Simulation summary

Al4Pt2LaSi (P4/nmm); r²SCAN; volume-normalised absorption cross-section of a small spherical particle in water over 400–700 nm 20 μm²/μm³; volume-normalised absorption cross-section of a small spherical particle in water over 700–1350 nm 7.6 μm²/μm³
K2PdN4O12 (P2_1/c); r²SCAN; mean Bader charge on potassium atoms 0.91 e; mean Bader charge on palladium atoms 1.02 e; mean Bader charge on nitrogen atoms 0.89 e; mean Bader charge on oxygen atoms -0.53 e
AlGa2Rh3 (P4/mmm); r²SCAN; L* value 72; CIE 1976 a* coordinate 0.00; yellowness (b*) -3; CIELAB chroma C* 3
ZnNbF6 (P-1); r²SCAN; net magnetic moment μ 0.1 μ_B/atom